Simulation summary

Formula & Space group & System & Method & Remark & Result \\
\hline
Mg₆Se₅Te & No. 156 & - & r2SCAN & - & mean electron effective mass 0.22 m_e \\
W₃MoS₂Se₆ & No. 156 & +1.6% biaxial strain in the (0001) plane & LDA (VWN) & - & calculated smallest direct gap 0.516 eV \\
WMoS3O & Imm2 & - & PBEsol & doubtful: the cells may differ in a second way, such as a distortion that only some of them made, so their differences needn't come from the stated change & formation energy -0.7 eV/atom \\
cubic Laves phase MgZn₂ & - & - & PBEsol & without LO-TO splitting & highest zone-center phonon frequency 279 cm-1 \\